According to r2SCAN meta-GGA, Pb$_2$Hg$_3$SnS$_6$ in P3m1 has an enthalpy of formation of -0.36 eV atom⁻¹.

According to DFT (PBEsol), TiMnCrO$_6$ in P312 (remark: not the ground state) has a density of states within about 0.2 eV of the Fermi energy of 0.432 states/eV per atom, a spin polarisation in the vicinity of the Fermi level of 99.89 % and a max. atomic spin moment m$_s$ of 2.633 μ_B.

According to HSE06+D3(BJ), C4H3BrN2 in P21/c (at 3 GPa) has a calculated minimum direct band gap of 4.327 eV.

According to r2SCAN meta-GGA, Au2Cu in Cmcm (+2% biaxial strain in the (001) plane, other dimensions held) has a calculated bandgap energy of 0.00 eV.

At the r2SCAN meta-GGA level, PbScAuSe3 in P21/m shows a calculated bandgap energy of 0.42 eV.

According to r2SCAN meta-GGA, Ga$_2$AlAs$_2$Sb in P3m1 has a bulk elastic modulus of 64 GPa.

According to SevenNet-0+D3(BJ) (machine-learned potential), Si$_2$H$_2$Cl$_4$ in P2$_1$/c (at 1 GPa) has a lowest zone-center optical phonon frequency (negative if imaginary) of 43.31 1/cm.

At the r2SCAN+D3(BJ) level, C$_8$H$_{12}$ in C2/c (at 4 GPa) (remark: without LO-TO splitting) shows a maximum zone-center phonon frequency (no LO-TO splitting) of 3270 1/cm.